PBE0-1/3 predicts that BaInO8Rh3Sr in No. 160 has an isotropic shear modulus μ (Hill approximation) of 34.12 GPa, a Hill Young's modulus E_H of 94.33 GPa, an elastic constant C11 of 241.8 GPa, an elastic constant C12 of 106.4 GPa, an elastic constant C13 of 77.30 GPa and an elastic constant C33 of 207.2 GPa. DFT (PBEsol) gives inverse spinel Mg2O4Ti in No. 74 a V/N of 10.7 Å^3/atom.